DFT results

According to DFT-PBEsol, FeCoPtNi in Pmmm, no. 47 (+1% biaxial strain in (001), no Poisson relaxation) has an electronic DOS in a window of about ±0.2 eV centered on the Fermi energy of 0.770 states/eV per atom, a near-E_F spin polarization of -44.87 %, a maximum atom-resolved spin moment of 2.874 μB and an avg. in-plane stress (+ = tension) of 4.945 GPa.